Ba2HgC2 (I4/mmm) | the learned potential PET-MAD, at its own relaxed structure and not DFT's | volume in a learned potential, at its own relaxed structure: 25.77 Å³ per atom | formation energy in a learned potential, at its own relaxed structures: 0.026 eV per atom | energy above rivals in a learned potential, at its own relaxed structures: 347 meV per atom
VSbO4 (I4_1md) | r2SCAN+U | density: 5.94 g/cm³ | energy above competing phases: -20 meV/atom; vs experimental value: VSbO4 (P42/mnm): density 5980 kg/m³
GdTiMoN4 (C2/m) | DFT-r2SCAN | formation energy: -1.26 eV per atom
RbTlSe (F-43m) | r2SCAN+rVV10 | density: 5.32 g/cm³ | cohesive energy: 2.73 eV/atom
K2CdO2 (I4/mmm) | r2SCAN+rVV10 | formation energy: -1.27 eV per atom
Li4As2O7 (C2) | DFT-PBE | formation energy: -1.77 eV per atom
GdNi2 (Fd-3m) | DFT-r2SCAN | density: 10.00 g/cm³ | energy above competing phases: -13 meV/atom | cohesive energy: 4.78 eV/atom | states at Fermi level: 0.38 per eV per atom
LiIn2PS2 (I-4m2) | r2SCAN+rVV10 | magnetic moment: 0.00 μB per atom
BaYCu2Ge2 (P-3m1) | DFT-r2SCAN | density: 6.23 g/cm³ | energy above competing phases: 15 meV/atom | cohesive energy: 4.22 eV/atom | states at Fermi level: 0.44 per eV per atom
Zr3NiO (Cmcm) | DFT-r2SCAN | density: 7.21 g/cm³ | energy above competing phases: -25 meV/atom | cohesive energy: 6.31 eV/atom | states at Fermi level: 0.63 per eV per atom
Rb2NaYCl6 (Fm-3m) | evGW0 | calculated band gap: 8.27 eV
Cu3HgS3 (P-4m2), without spin polarization | DFT-r2SCAN | volume: 18.3 Å³ per atom
Cs4Ge3Br12 (R-3m) | DFT-HSE06 | calculated least direct gap: 1.06 eV
Sc2Ti5B8O2 (Immm) | DFT-r2SCAN | shear modulus: 204 GPa | Young's modulus: 471 GPa
CrGeO4 (Pmn2_1) | r2SCAN+U | volume: 9.4 Å³ per atom
Li2AlNbO5 (P4/nmm) | r2SCAN+D4 | density: 3.64 g/cm³ | energy above competing phases: 50 meV/atom
MgNb2O4 (Pnnm) | DFT-r2SCAN | magnetic moment: 0.00 μB per atom
orthorhombic perovskite CaCoO3 (Pnma) | DFT-r2SCAN | formation energy: -1.96 eV per atom
AsSeS (Fdd2) | DFT-r2SCAN | density: 3.73 g/cm³ | energy above competing phases: 42 meV/atom | cohesive energy: 2.87 eV/atom
BaBePH (P3m1) | DFT-r2SCAN | magnetic moment: 0.00 μB per atom
LiSrAs (Pnma) | DD-r2SCANH with spin-orbit coupling | excess of the least direct gap over the band gap by DD-r2SCANH: 0.00 eV
ZnW2O4 (Fd-3m) | DFT-r2SCAN | volume: 11.2 Å³ per atom
BaAg2Hg2S4 (Pccm) | r2SCAN+rVV10 | formation energy: -0.62 eV per atom
SrI2 (Pnma) | vdW-DF3-opt2 | magnetic moment: 0.00 μB per atom